Simulation summary

According to HSE06, Sc8BiSbTe6 (Fmm2) (-2% uniaxial strain along [010]) has a density of states within about 0.4 eV of the Fermi energy of 0.412 states/eV per atom.
At the WC level, NbWC2 (Pmm2) (+3% uniaxial strain along [100]) shows a density of states within about 0.4 eV of the Fermi energy of 0.545 states/eV per atom.
At the r2SCAN+SOC level, Bi5SnS5 (C2/m) shows a density of states within about 0.4 eV of the Fermi energy of 0.311 states/eV per atom.
At the r2SCAN+D4 level, C20H16Br4InS8Se8 (P-1) (at 2 GPa) shows a density of states within about 0.4 eV of the Fermi energy of 0.062 states/eV per atom.
According to r2SCAN+rVV10, PdCu6Al7 (P2/m) has a density of states within about 0.4 eV of the Fermi energy of 0.203 states/eV per atom.
According to PBEsol, Sc8AsP5Se2 (Immm) has a density of states within about 0.4 eV of the Fermi energy of 0.254 states/eV per atom.
At the r²SCAN level, Mo6Al7 (R-3m) (+1% uniaxial strain along [0001]) shows a density of states within about 0.4 eV of the Fermi energy of 0.541 states/eV per atom, a strain energy of 1.502 meV per atom and a uniaxial stress (tension positive) of 3.343 GPa.
According to PBEsol, Sc2Ni9Ga (P4/mmm) has a density of states within about 0.4 eV of the Fermi energy of 0.980 states/eV per atom, a spin polarization around the Fermi energy of -20.14 %, a maximum local spin moment of 0.291 μ_B, a Voigt–Reuss–Hill shear modulus of 76.69 GPa, a polycrystalline Young's modulus (Hill) of 201.2 GPa and an elastic stiffness c11 of 245.6 GPa.
At the HSE06 level, Au6Sn5 (C2/m) shows a density of states within about 0.4 eV of the Fermi energy of 0.330 states/eV per atom.
At the r²SCAN level, Lu6O3N2 (C2/m) (-1.5% biaxial strain in the (100) plane) shows a density of states within about 0.4 eV of the Fermi energy of 0.320 states/eV per atom and an avg. in-plane stress (+ = tension) of -4.943 GPa.
At the r²SCAN level, CaMgTi4O8 (Amm2) shows a density of states within about 0.4 eV of the Fermi energy of 0.423 states/eV per atom.
At the HSE06 level, CoIn2 (Fddd) shows a density of states within about 0.4 eV of the Fermi energy of 0.448 states/eV per atom.